Simulation summary

Mg2InNbN4 in No. 31 by r2SCAN => occupation n_5s per In atom 0.8, In 5s-band center vs. VBM (occupied states) -6.06 eV, occupation n_5p per In atom 1.2, In 5p-band center vs. VBM (occupied states) -3.56 eV, occupation n_4d per Nb atom 3.2, Nb 4d-band center vs. VBM (occupied states) -2.72 eV
YFeCo3B in P6/mmm by r2SCAN => mean net atomic charge of Y from Bader analysis 1.66 e, mean net atomic charge of Fe from Bader analysis -0.04 e, mean net atomic charge of Co from Bader analysis -0.35 e, mean net atomic charge of B from Bader analysis -0.58 e
Tl2CeScTe4 in No. 10 by r²SCAN+rVV10 => electron effective mass for density of states calculations 1.7 mₑ, Nc at 300 K 5.5e+19 cm^-3, energy distance to the next-lowest conduction band with the same spin orientation 0.09 eV, effective hole mass 1.8 mₑ, density-of-states mass md* for holes 0.93 mₑ, effective valence band density of states (300 K) 2.3e+19 cm^-3
ScPt2In7 in I4/mmm by r2SCAN => formation energy from the elements -0.53 eV per atom
Cs3SrPu2O9 in No. 8 by r2SCAN => electron effective mass m* 8.30 mₑ
Cs2Ce2TeS3 in No. 156 by r²SCAN+rVV10 => electron effective mass for density of states calculations 1.7 mₑ, Nc at 300 K 5.6e+19 cm^-3, energy distance to the next-lowest conduction band with the same spin orientation 0.03 eV, exchange splitting between the conduction band minima of the two spin channels 0.14 eV, effective hole mass 40 mₑ, density-of-states mass md* for holes 13 mₑ
Sc6SnS4 in Cmcm by r2SCAN => L* 72, CIELAB a* 11, color parameter b* 8, C* value in CIELAB color space 13
SrCaZn2Bi4 in I4mm by r²SCAN+rVV10 => wavelength of the reflectance dip 710 nm, reflectance at the local minimum of the reflection spectrum 34 %
Li2Mn3GeO8 in No. 12 by r²SCAN+U shifted to the HSE06 gap => long-wavelength refractive index 2.13, high-frequency dielectric constant 4.52, 589 nm refractive index 2.26, optical birefringence (λ → ∞) 0.169, optical birefringence at 589 nm 0.172, absorption threshold for vertical transitions at α = 1 μm⁻¹ 2.53 eV
AgHfSi2O7 in C2 by r2SCAN => me* (20° from a*) 3.8 mₑ, effective mass mn* for electrons 20° away from the c axis 15 mₑ, electron m* (∥ b) 49 mₑ
Na4FeO3 in P21/c by r²SCAN+U => energy above the convex hull 2 meV atom⁻¹, mass per unit volume 2.79 g cm⁻³ [experimental value: Na4FeO3 (Cc): density 2.75 g/cm³ (single crystal)]
CaZnTeO5 in No. 15 by r²SCAN + spin-orbit coupling => valence-band spin-splitting energy 0.00 meV, VB spin-splitting coefficient α 0.00 eV Å, conduction-electron spin splitting 0.00 meV, spin-splitting coefficient αCB 0.00 eV Å
RhSbO4 in Imma by r²SCAN shifted to the HSE06 gap => n (E ∥ a, λ = 589 nm) 2.28, b-axis refractive index at 589 nm 2.15, nc(589 nm) 2.23
HfTiAs2 in P63mc by r2SCAN => main component Vzz of the EFG tensor at Hf -7.48 ×10²¹ V/m², ηQ(Hf) 0.00, magnitude of e²qQ/h at the Hf site 609 MHz, frequency of the uppermost Hf NQR line 131 MHz, main component Vzz of the EFG tensor at Ti -1.98 ×10²¹ V/m², ηQ(Ti) 0.00
CsNaYCl5 in No. 15 by r²SCAN + spin-orbit coupling => valence-band spin-splitting energy 0.00 meV, VB spin-splitting coefficient α 0.00 eV Å, conduction-electron spin splitting 0.00 meV, spin-splitting coefficient αCB 0.00 eV Å
YHfSn in P4/nmm by r2SCAN => magnitude of the spin contribution to the hafnium magnetic moment in the presence of SOC 0.23 μ_B, net spin magnetisation including spin-orbit coupling 0.29 μB per formula unit
Ta4CoSi in No. 97 by r2SCAN => calculated energy gap including spin-orbit interaction 0.00 eV
SrHAsO4 in No. 13 by r2SCAN => mean Bader basin volume V_Bader of Sr 17.4 Å^3, mean Bader basin volume V_Bader of H 1.1 Å^3, mean Bader basin volume V_Bader of As 7.3 Å^3, mean Bader basin volume V_Bader of O 15.4 Å^3
CsPb2NpCl8 in No. 2 by r²SCAN+rVV10 => electron effective mass m* 0.93 mₑ
NiSi64 in P-43m by r2SCAN => mass per unit volume 2.39 g cm⁻³
Ca2Pt2Ga3Sn in No. 8 by r2SCAN => bulk modulus B0 75 GPa
TlLuSiS4 in No. 19 by r2SCAN => occupation n_6s per Tl atom 1.9, Tl 6s-band center vs. VBM (occupied states) -3.74 eV, occupation n_6p per Tl atom 0.7, occupation n_5d per Lu atom 1.8, occupation n_4f per Lu atom 14, Lu 4f-band center vs. VBM (occupied states) -3.88 eV
Sc4As3S in No. 65 by r2SCAN (remark: metallic, and in good metals electrons carry most of the heat) => κe (Wiedemann–Franz, 300 K) 44 W/m-K, Pugh's ratio B/G 1.44, P-wave velocity VP 6.31 km/s, S-wave velocity VS 3.79 km/s, mean sound velocity vm 4.19 km/s, Debye temperature (ΘD) 461 K, glass limit of κ_lat 1.1 W/m-K
RaLa2F8 in C2/m by r2SCAN => distance between the nearest lanthanum and fluorine atoms 2.38 angstrom, distance between the nearest radium and fluorine atoms 2.79 angstrom
PdPt9Zn2 in P4/mmm by r2SCAN => V/N 14.9 Å³ per atom
Sc4SiSeS2 in No. 10 by r2SCAN (remark: metallic, and in good metals electrons carry most of the heat) => κe (Wiedemann–Franz, 300 K) 32 W/m-K, Pugh's ratio B/G 1.49, P-wave velocity VP 6.74 km/s, S-wave velocity VS 4.01 km/s, mean sound velocity vm 4.44 km/s, Debye temperature (ΘD) 494 K, glass limit of κ_lat 1.1 W/m-K
BaPd4Pt in No. 65 by r2SCAN => V/N 19.3 Å³ per atom
Co4Zn5 in No. 139 by r2SCAN => plasma frequency 6.12 eV, RMS Fermi velocity 6.47 ×10⁵ m/s, interconnect figure of merit ρλ 11.1 ×10⁻¹⁶ Ω m², min. plasma freq. 6.11 eV, plasma frequency along the direction where it is highest 6.13 eV, figure of merit ρλ along the optimal transport axis 10.1 ×10⁻¹⁶ Ω m²
RbSH·H2O in No. 36 by r²SCAN + spin-orbit coupling => valence-band spin-splitting energy 0.00 meV, conduction-electron spin splitting 0.00 meV
CsSc(SeO3)2 in No. 62 by r²SCAN + spin-orbit coupling => valence-band spin-splitting energy 0.00 meV, VB spin-splitting coefficient α 0.00 eV Å, conduction-electron spin splitting 0.00 meV, spin-splitting coefficient αCB 0.00 eV Å
Tl2AtBr in No. 166 by r²SCAN+rVV10 => occupation n_6s per Tl atom 2.0, Tl 6s-band center vs. VBM (occupied states) -4.29 eV, occupation n_6p per Tl atom 0.9, occupation n_6p per At atom 5.2, At 6p-band center vs. VBM (occupied states) -1.47 eV, occupation n_4p per Br atom 5.4
La4O3N in Cmmm by r2SCAN => (ρλ)_max (worst transport axis) 13.5 ×10⁻¹⁶ Ω m²